{"compound": "YSc4As5", "space_group": "Immm", "method": "r2SCAN", "remark": "metallic, and in good metals electrons carry most of the heat", "Pugh's ratio B/G": 1.50, "longitudinal speed of sound [km/s]": 5.80, "speed of sound (transverse waves) [km/s]": 3.45, "vm [km/s]": 3.82, "θ_Debye [K]": 409, "minimal lattice thermal conductivity (k_min) [W m-1 K-1]": 0.92}
{"compound": "orthorhombic Ba₂CuO₃", "space_group": "Immm, #71", "method": "r2SCAN", "Pugh's ratio B/G": 2.23, "longitudinal speed of sound [km/s]": 4.82, "speed of sound (transverse waves) [km/s]": 2.55, "vm [km/s]": 2.85, "θ_Debye [K]": 330, "minimal lattice thermal conductivity (k_min) [W m-1 K-1]": 0.83}
{"compound": "MgNiPdF6", "space_group": "P42nm", "method": "r2SCAN+U", "Pugh's ratio B/G": 3.16, "longitudinal speed of sound [km/s]": 5.78, "speed of sound (transverse waves) [km/s]": 2.73, "vm [km/s]": 3.07, "θ_Debye [K]": 399, "minimal lattice thermal conductivity (k_min) [W m-1 K-1]": 1.2}
{"compound": "triclinic C₁₂H₁₁Br₂NO₂", "space_group": "P1̄, #2", "method": "r2SCAN+rVV10", "Pugh's ratio B/G": 2.27, "longitudinal speed of sound [km/s]": 3.27, "speed of sound (transverse waves) [km/s]": 1.72, "vm [km/s]": 1.92, "θ_Debye [K]": 262, "minimal lattice thermal conductivity (k_min) [W m-1 K-1]": 0.78}
{"compound": "rhombohedral Pd₃Ga₂S₂", "space_group": "R3̄m, #166", "method": "r2SCAN", "remark": "metallic, and in good metals electrons carry most of the heat", "Pugh's ratio B/G": 2.99, "longitudinal speed of sound [km/s]": 4.11, "speed of sound (transverse waves) [km/s]": 1.98, "vm [km/s]": 2.22, "θ_Debye [K]": 257, "minimal lattice thermal conductivity (k_min) [W m-1 K-1]": 0.68}
{"compound": "cubic ZrNiPdZn", "space_group": "F4̄3m, #216", "method": "r2SCAN", "remark": "metallic, and in good metals electrons carry most of the heat", "Pugh's ratio B/G": 5.38, "longitudinal speed of sound [km/s]": 4.71, "speed of sound (transverse waves) [km/s]": 1.82, "vm [km/s]": 2.06, "θ_Debye [K]": 248, "minimal lattice thermal conductivity (k_min) [W m-1 K-1]": 0.76}
{"compound": "rhombohedral Ba₂Ag₆ZnGa", "space_group": "R3̄m, #166", "method": "r2SCAN", "remark": "metallic, and in good metals electrons carry most of the heat", "Pugh's ratio B/G": 3.36, "longitudinal speed of sound [km/s]": 3.25, "speed of sound (transverse waves) [km/s]": 1.50, "vm [km/s]": 1.69, "θ_Debye [K]": 172, "minimal lattice thermal conductivity (k_min) [W m-1 K-1]": 0.41}
{"compound": "hexagonal Hf₆CoGe₂", "space_group": "P6̄2m, #189", "method": "r2SCAN", "remark": "metallic, and in good metals electrons carry most of the heat", "Pugh's ratio B/G": 1.99, "longitudinal speed of sound [km/s]": 4.31, "speed of sound (transverse waves) [km/s]": 2.36, "vm [km/s]": 2.63, "θ_Debye [K]": 295, "minimal lattice thermal conductivity (k_min) [W m-1 K-1]": 0.71}